First-principles data

tetragonal KCsS (P4/nmm, #129), V_{Cs}×, relative to the pure elements, supercell of 24 atoms
functional: DFT-HSE06
remark: doubtful: it includes the strain energy of another functional's geometry
formation energy: 3.1 eV